Simulation summary

crystal, symmetry, system, functional, result
wurtzite GaN, P63mc, "Mn on Ga's site next to Zn on Ga's site, charge +1, spin 1, about Cs symmetry", HSE, N↑ − N↓ summed over all Ga atoms 0.09 electrons; N↑ − N↓ summed over all Mn atoms 2.22 electrons; N↑ − N↓ summed over all N atoms -0.32 electrons; N↑ − N↓ summed over all Zn atoms 0.00 electrons
zinc-blende gallium phosphide, F-43m, "N-vacancy pair (N_P–Va_Ga), charge state -1, S = 1, approximately C_3v symmetry", HSE, N↑ − N↓ summed over all Ga atoms 0.17 electrons; N↑ − N↓ summed over all N atoms 0.00 electrons; N↑ − N↓ summed over all P atoms 1.83 electrons